Cu (copper) (#225), stretched along [111] with all other stress components relaxed to a constant 2 GPa hydrostatic tension, stress and strain in excess of their hydrostatic values by DFT-r2SCAN (remark: past the first instability in r2SCAN) → transverse strain along [1-10] at 22.5% tensile strain -2.9 %, transverse strain along [1-10] at 25% tensile strain -3.1 %, transverse strain along [1-10] at 27.5% tensile strain -3.3 %
OH-terminated amorphous Al₂O₃ (7.2 OH nm⁻²), surface Al atom (bonded to 4 O, and to O of the adsorbate; 3.2 Å below the adsorbate-free surface's top heavy atom; one of 2 alike) beside reacted MeCHO (bonded to the surface, from which H2O came loose), 0.90 nm⁻² coverage by PBEsol ΔSCF on r2SCAN+rVV10 geometries (remark: one small patch, and a learned potential made the glass; the surface is metastable, as it has a lower form; other products may be lower) → Al 2p3/2 core-level shift with respect to the substrate line 0.53 eV
reaction AlH2(EtCp)* → AlH2* + (EtCp)* on Al/Ni-terminated NiAl(110) by harmonic transition-state theory on RPBE//rev-vdW-DF2 (remark: the saddle has no imaginary mode on a rigid slab; the barrier may be far too high, as the path may not begin at the reactant's lowest pose; DFT didn't follow the whole path; the saddle is mainly another motion than the bond's breaking) → log10 of the forward rate coefficient in s⁻¹ at 200 °C -1.6, log10 of the forward rate coefficient in s⁻¹ at 300 °C 0.7, log10 of the forward rate coefficient in s⁻¹ at 400 °C 2.4, log10 of the site-normalized backward rate constant in s⁻¹ at unit coverages, 300 °C 9.4, base-10 logarithm of the reactive sticking coefficient at 300 °C -6.3
BaMg₂Si₂ (#139), structure optimized with r2SCAN by PBEsol + Boltzmann transport with a constant mean free path (remark: the same calculation in r2SCAN missed its lab check) → ordinary Hall coefficient R0 at 295 K in a weak field parallel to a (negative for electron-like carriers) -2.74 ×10⁻¹⁰ m³/C, ordinary part of the weak-field Hall coefficient at 295 K for H//c (RH < 0 if electron-like) -9.99 ×10⁻¹⁰ m³/C, direction-averaged ordinary low-field Hall coefficient RH at 295 K (negative for electrons) -5.16 ×10⁻¹⁰ m³/C
(0001)-oriented hexagonal La₂O₃ with a hydroxylated surface carrying 10.0 OH sites per nm², Mo atom (in ClMoO2; bonded to 2 O and Cl, and to 2 O of the surface) of the adsorbed product of the step O-H* + MoO2Cl2 → O-MoO2Cl* + HCl, 0.83 nm⁻² coverage by r2SCAN on r2SCAN+rVV10 geometries (remark: one of several forms of this termination; the surface is metastable, as it has a lower form; the product may have lower forms; a little less sure, as it converged slowly) → Bader charge of Mo with the core hole (hole charge included) 2.28 e, change in adsorbate Bader electron population from the ground state to the core-hole state (overestimates electron transfer) 0.59
Al(CH₃)ClI(a) → AlClI(a) + CH₃(a), θ-CuAl₂(001), Al termination by harmonic transition-state theory on r2SCAN+rVV10//rev-vdW-DF2 (remark: the same calculation in rev-vdW-DF2 missed its lab check on barriers) → log10 of the forward rate coefficient in s⁻¹ at 200 °C 5.9, log10 of the forward rate coefficient in s⁻¹ at 300 °C 7.0, log10 of the forward rate coefficient in s⁻¹ at 400 °C 7.8, log10 of the site-normalized backward rate constant in s⁻¹ at unit coverages, 300 °C 8.3, base-10 logarithm of the reactive sticking coefficient at 300 °C 0.0
one Bi atom on free-standing monolayer 1H-MoS2 with one Mo vacancy by RPBE on r2SCAN+rVV10 geometries (remark: the same calculation in r2SCAN+rVV10 missed its lab check) → −ΔE_ads at the most stable site, relative to the free atom 2.55 eV, transition-state energy relative to the isolated atom, for passage through the sheet -0.91 eV, energy at the most stable site relative to an adatom on the pristine sheet -2.60 eV, energy relative to an adatom on the pristine sheet at the transition state for passing through -0.97 eV
diamond cubic silicon (#227), Sn–Zn defect pair (Sn_Si–Zn_Si), charge -1, spin 1/2, about C3v symmetry, nucleus: Si with 3 Si at 2.34 to 2.35 Å and 1 Sn at 2.53 Å, 2.53 Å from the atom with the most spin, mean of 3 alike by DD-PBE0 on HSE06 geometries (remark: the isotropic part lacks core polarization) → isotropic hyperfine constant a(²⁹Si) -3.91 MHz, anisotropic ²⁹Si hyperfine constant b (A∥ = a + 2b) -3.71 MHz
bare Ru(0001) slab, tricarbonyl(2,3-dimethylbutadiene)ruthenium adsorbed on a full inhibitor layer of butanal (bound by butanal → C4H7O* + ½ H2; 3.8 per nm²), less one molecule per cell,, 1.57 nm² periodic slab model by r2SCAN+rVV10 (remark: not checked against measurements; it binds more strongly between the inhibitors) → molecular ΔE_ads (negative for binding) -1.21 eV
amorphous In-Zn oxide (In:Zn = 5:1), O atom (bonded to 1 In and 3 Zn; 3.56 Å from the defect) at an O vacancy (charge +2; the missing O was bonded to 1 In and 2 Zn; nearest metals In at 2.4 Å, Zn at 2.4 Å, Zn at 2.7 Å, In at 3.6 Å and In at 3.7 Å) by DFT-r2SCAN (remark: such values missed their lab check; a learned potential made the glass) → electric quadrupole coupling constant C_Q of the O-17 nucleus -2.69 MHz, quadrupolar asymmetry parameter ηQ 0.35
gas-phase DEA reaction AsO₂F + e⁻ → AsO₂⁻ + F by ωB97M-V//ωB97X-D3(BJ) (remark: not checked against measurements) → 0 K thermochemical threshold energy 0.25 eV
perovskite CaTiO3 with 2 Al for Ti and 1 O vacancy in 8 formula units, lowest arrangement found, stress-free, space group P1, pseudocubic axes a ≤ b ≤ c, single domain at 0 K and fixed strain by r2SCAN+rVV10 with PBEsol's Born charges and ε∞ (remark: this method missed its lab check; a very soft mode makes the permittivity uncertain along one axis; the cell is polar, so this may be a frozen ferroelectric's response; r2SCAN+rVV10 overestimates undoped CaTiO3's permittivity) → smallest eigenvalue of the static dielectric tensor 60.6, second-largest principal static dielectric constant 75.8, maximum static dielectric eigenvalue ε_max 285
Al(100) surface carrying 6.3 adsorbed fluorine atoms per nm², with no termination before adsorption, reaction F(g) → F(surface), in-plane supercell area: 1.27 nm2 by RPBE//r2SCAN+rVV10 (remark: r2SCAN+rVV10 missed its lab check; a rebuilt layer, which a real surface needn't reach) → mean energy of reaction for building up this coverage from zero -5.16 eV
one Cu atom on a free-standing pristine ZrS₂ monolayer with the octahedral 1T structure by rev-vdW-DF2 on r2SCAN+rVV10 geometries (remark: the same calculation in r2SCAN+rVV10 missed its lab check; may not be converged) → transition-state energy relative to the isolated atom, for passage through the sheet -0.54 eV
gas-phase reaction CH2CHOH → CH2CHO + H by r2SCAN-D4//PBE0-D3(BJ) (remark: not checked against measurements) → enthalpy of reaction at 298 K 333.9 kJ mol⁻¹
gas-phase reaction WEt5 → WEt4 + Et by r2SCAN-D4//PBE0-D3(BJ) → bond dissociation enthalpy at 298 K 137.2 kJ mol⁻¹